Simulation summary

Formula & Case & Theory & ¹³C hyperfine tensor eigenvalue with the smallest absolute value [MHz] & Middle principal component of the carbon-13 HFC tensor (ordered by magnitude) [MHz] & ¹³C hyperfine principal value A$_{zz}$ (largest in magnitude) [MHz] & Core-polarization correction to the ¹³C Fermi-contact hyperfine coupling [MHz] \\
\hline
cubic diamond (carbon) & substitutional Pd impurity, charge 0, spin 1, about C3v symmetry, nucleus: C with 4 C at 1.54 to 1.56 Å, 2.95 Å from the atom with the most spin, mean of 3 alike & HSE & 6.50 & 8.20 & 8.22 & -1.02 \\
4H-silicon carbide & pair made of a C-on-Si antisite and Si-site vanadium, 4H polytype, charge 0, spin 1/2, on the quasi-cubic site of Si and the quasi-cubic site of Si, about C1 symmetry, nucleus: C with 4 C at 1.62 to 1.67 Å, part of the defect, 3.07 Å from the atom with the most spin & HSE & 20.0 & 20.3 & 25.2 & -1.28 \\